First-principles data

r²SCAN ΔSCF on r²SCAN+rVV10 geometries run on gaseous tris(acetylacetonato)cobalt (Co(acac)3), C atom (bonded to 3 H and C; one of 6 alike), single molecule in vacuum finished: C 1s XPS binding energy on the vacuum scale with single-line experimental calibration = 290.35 eV, ΔE_B(C 1s) relative to C bound to 4 H in CH4(g) = -0.49 eV, initial-state contribution to the carbon 1s chemical shift from carbon with 4 bonded hydrogen neighbours in CH4 vapour = 0.46 eV, final-state term of ΔBE(C 1s) vs. gas-phase CH4 (reference C bonded to 4 H) = -0.95 eV
HSE06 on r²SCAN geometries run on amorphous In-Zn mixed oxide with a molar In-to-Zn ratio of 1:2, O atom (bonded to 2 In and 2 Zn; 3.04 Å from the defect) at interstitial H (charge -1; as H on metal; nearest metals Zn at 1.7 Å, Zn at 1.8 Å, In at 2.1 Å, Zn at 3.1 Å and Zn at 3.7 Å) (remark: such values missed their lab check; a learned potential made the glass; usually not the lowest form at this charge) finished: oxygen-17 quadrupolar coupling C_Q = 3.55 MHz
ωB97M-V//ωB97X-D3(BJ) run on gas-phase dissociation AlH(NEt2) → Al(NEt2) + H (remark: not checked against measurements) finished: BDE at 0 K = 1.62 eV
r²SCAN+rVV10 run on atomic S adsorbed on hydroxylated α-Al2O3(0001), with 15.3 bridging OH per nm², at an adsorbate coverage of 0.73 per square nanometre (remark: not checked against measurements) finished: ΔE_ads (negative means binding) = -1.53 eV
scalar-relativistic ωB97M-V run on isolated Ti⁰–Se⁰ atom pair, lowest electronic state found, relative to the separated-atom limit (remark: not checked against measurements) finished: pair potential V(r) at r = 0.25 Å = 8067.3 eV, pair potential V(r) at r = 0.3 Å = 5254.5 eV, pair potential V(r) at r = 0.35 Å = 3627.9 eV, pair potential V(r) at r = 0.4 Å = 2562.8 eV, pair potential V(r) at r = 0.45 Å = 1787.2 eV, pair potential V(r) at r = 0.5 Å = 1279.9 eV
r²SCAN+rVV10 run on HCl adsorbed on GaN(0001) with OH on 3/4 of the top Ga atoms and H2O on the remaining 1/4, molecular adsorption, coverage 0.95 nm⁻² (remark: the slab has an unscreened polarization field; the surface is metastable, as it has a lower form; at best metastable, as a reacted form is lower in r2SCAN+rVV10) finished: net atoms-in-molecules (Bader) charge on the adsorbate = -0.07 e, ΔE_vac on adsorption = 0.61 eV
DFT (r2SCAN) run on Si substituting for Ru at the coincidence interface of RuAl(110) with Si-terminated 3C-SiC(111), one solute atom per 1.64 nm², with SiC strained 0.8% and -1.3% to fit a 13:20 surface-cell match at 16.1° rotation (remark: not checked against measurements; an idealized interface, with no sites tried inside the SiC; the host has moments that may be an artifact) finished: E_seg^FS, substitutional solute from bulk RuAl to the RuAl fracture surface (negative = bound) = -1.54 eV
DFT (r2SCAN) run on a-InGaZnO4 at a low density of 5.24 g/cm³, Ga atom (bonded to 4 O; 2.25 Å from the defect) at an O vacancy (charge +2; the missing O was bonded to 2 Ga and 1 Zn; nearest metals Ga at 2.2 Å, Zn at 2.3 Å, Ga at 2.6 Å, Zn at 3.0 Å and Ga at 3.3 Å) (remark: not checked against measurements; a learned potential made the glass; the structure isn't a minimum in HSE06; includes a lasting rearrangement of the glass; without the cell's charged background, about 0.2 eV higher per unit of positive charge; with the core hole its sign may differ) finished: initial-state Ga 1s binding energy relative to the average for gallium in the defect-free film = -0.20 eV, Ga 1s BE shift (initial state only, same atom, defective minus pristine) = -0.09 eV
DFT (r2SCAN) run on interstitial O in amorphous In-Ga oxide (In:Ga = 1:5), at a site where it rests at charge 0 as a peroxide ion, with O bonded to Ga at 1.97 Å, Ga at 2.01 Å, and O bonded to Ga at 1.95 Å, In at 2.23 Å, Fermi level at the conduction band minimum, against ½O2 (remark: a learned potential made the glass; not checked against measurements, and a related check on crystals missed; a single hole may be bound too weakly; one site in one model) finished: formation energy in charge state -1 = 0.25 eV
DD-RSH-CAM run on zinc blende AlP, antimony replacing aluminum finished: (+2/+1) CTL above the VBM = 1.41 eV, (+2/+1) CTL below the CBM = 1.08 eV, (+1/0) CTL above the VBM = 1.81 eV, donor ionization energy (+1/0) = 0.68 eV
transition-state theory on optB88-vdW//r²SCAN+rVV10 run on clean Ru(0001), reaction Ru(acac)2(CO)2 → Ru(acac)(CO)2* + acac* (Ru(acac)2(CO)2 = bis(acetylacetonato)dicarbonylruthenium) at a full inhibitor layer of (dimethylamino)trimethylsilane (bound by SiMe3(NMe2) → SiC5H14N* + ½ H2; 1.9 per nm²), 1.57 nm² slab cell, gas phase at 10 Pa (remark: not checked against measurements; from a constrained structure, not a true saddle; the inhibitors move aside, over an unknown barrier; the product can fall back, so it assumes a further step that takes 1 s; with estimated vibrations) finished: log10 of the net rate per site in s⁻¹ at 150 °C, ignoring competing reactions = -9.9, log10 of the net rate per site in s⁻¹ at 250 °C, ignoring competing reactions = -11.1, log10 of the net rate per site in s⁻¹ at 350 °C, ignoring competing reactions = -11.8
transition-state theory on r²SCAN+rVV10 run on a-SrTiO3, reaction Sr-O + H2O → Sr-OH + H-O of one molecule with one Sr-O bond, for cleavage of one typical Sr–O bond of length 2.59 Å, Sr center bound to 7 O, departing O bound to 1 Ti and 3 Sr, angles at O of 89°, 97° and 110° to the bond (remark: not checked against measurements; a learned potential made the glass; other bonds change too; may be several orders of magnitude too high; the search is unsure in glasses with a metal; the attacked bond doesn't fully break; no tunnelling or back reaction) finished: log10 of the reaction rate constant k in s⁻¹ at 25 °C, starting from the molecular precursor state beside the bond = 11.1, log10 per-bond rate (s⁻¹, equilibrated with 1 bar of gas, 25 °C) = 3.2